compound & system & functional & remark & relative formation energy ΔE$_{f}$ (stoichiometric interface as zero, O$_{2}$ reservoir at 0 K, uncorrected) [eV per O removed] \\
\hline
orthorhombic (Pca2_1) Hf$_{0.5}$Zr$_{0.5}$O$_{2}$(001) ferroelectric capacitor with Mo(110) electrodes at zero bias & 8 cation planes thick, ordered alloy, bcc Mo strained to fit the film, abrupt single-domain model, polarization counted from cubic fluorite, with 1 O removed for each outermost cation at its top interface, polarized toward the top interface & PBEsol on r2SCAN+rVV10 geometries & not checked against measurements; includes any change in the interface's reconstruction & 4.50 \\